Computed values

Task: estimate the AM05 result for the Ag-In compound Ag2In (P6_3/mmc).
Answer: formation energy -0.02 eV atom⁻¹

Q: What does GGA-PBEsol give for ScAl3C3 (scandium aluminum carbide) (P6_3/mmc) (ε_[0001] = -1%, uniaxial)?
A: The cell parameter a is 3.350 Å, the cell length c is 16.48 Å, the ρ is 3.359 g cm⁻³, the average nearest-neighbor distance ⟨dNN⟩ is 2.054 Å, the minimum first-shell coordination distance d_min of C is 1.934 Å and the longest C bond length in the first coordination shell is 2.057 Å.
As measured, unstrained ScAl3C3 (P63/mmc) has a = 3.355, c = 16.776 Å.

Task: estimate the PET-MAD-S 1.6 (machine-learned potential) result for ordered Ti0.5Zr0.5C (P6_3mc).
Answer: frequency of the lowest Γ-point optical mode (negative values denote imaginary frequencies) 115.8 cm⁻¹

Task: estimate the PBE+D3(BJ) result for ordered Hf0.5Zr0.5S2 (P-3m1) (biaxial ε∥ = +4.5%, (0001) plane) (remark: without LO-TO splitting).
Answer: top zone-centre optical mode 311 cm⁻¹

Task: estimate the GGA-PBE result for Ni4ZnO5 (Immm) (+3% biaxial strain in the (001) plane, other dimensions held).
Answer: average nearest-neighbor distance ⟨dNN⟩ 2.133 Å, minimum first-shell coordination distance d_min of Ni 2.121 Å and longest Ni bond length in the first coordination shell 2.183 Å

Task: estimate the GGA-PBEsol result for Hf3NbN4 (hafnium niobium nitride) (C2/m) ((010) plane strained biaxially by +2.4%, remaining dimensions unchanged) (remark: doubtful).
Answer: strain-induced change in total energy 25.25 meV atom⁻¹

Q: What does GGA-PBE give for Hf3Co4Ni2Si6 (Fmmm)?
A: The electronic density of states near the Fermi level (within about 0.4 eV) is 0.571 states/eV per atom.

Task: estimate the MACE-MPA-0 (machine-learned potential) result for TaZr2TiO8 (tantalum zirconium titanium oxide) (C2/m).
Answer: frequency of the lowest Γ-point optical mode (negative values denote imaginary frequencies) 40.91 cm⁻¹

Q: What does optB88-vdW give for HfVSi2 (hafnium vanadium silicide) (Pmmm)?
A: The V/N is 15.6 A^3/atom.

Task: estimate the r2SCAN meta-GGA result for ordered Hf0.5Ti0.5TaSi2 (Pmm2).
Answer: ρ 9.030 g cm⁻³, average nearest-neighbor distance ⟨dNN⟩ 2.672 Å, cell parameter a 3.120 Å, b 8.265 Å, cell length c 4.996 Å and Ta-site bond length averaged over the 6 nearest neighbours 2.683 Å

Task: estimate the HSE06@PBE result for PdZnP4 (palladium zinc phosphide) (Pc) (ε_[001] = -1%, uniaxial).
Answer: calculated direct band gap 1.399 eV

Q: What does r2SCAN meta-GGA give for antiperovskite Sc3AlC (Pm-3m)?
A: The bulk modulus B is 105 GPa.

Task: estimate the GGA-PBE result for ordered AlAs0.625Sb0.375 (Cm).
Answer: calculated Eg 0.67 eV

Q: What does r2SCAN+D3(BJ) give for ordered W0.5Mo0.5S1.5Se0.5 (Cm) (sheared by +4.5% between the [001] and [010] axes)?
A: The strain-induced change in total energy is 10.29 meV atom⁻¹ and the shearing stress (τ) is 3.930 GPa.

Task: estimate the GGA-PBE result for caesium lithium molybdate (Cm).
Answer: V/N 23.3 A^3/atom

Task: estimate the vdW-DF-C09 result for Zr4Pb4C5Ge3 (P3m1) (remark: doubtful: it includes the strain energy of another functional's geometry).
Answer: formation energy 0.63 eV atom⁻¹